Simulation summary

Task: estimate the DFT (r2SCAN) result for Cu2 Hg1 Te2 (space group #14).
Answer: density 7.83 g/cm³, energy above competing phases 41 meV/atom, cohesive energy 2.63 eV/atom and states at Fermi level 0.146 per eV per atom

Task: estimate the r2SCAN+U result for F6 Fe1 Zr1 (space group #2).
Answer: volume 16 Å³ per atom

Q: What does DFT (r2SCAN) give for Na2ZnSn (space group P1)?
A: The magnetic moment is 0.0 μB per atom.

Q: What does DFT (r2SCAN) give for Hf1 Os1 Pt1 Si1 (space group #12)?
A: The formation energy is -0.8 eV per atom.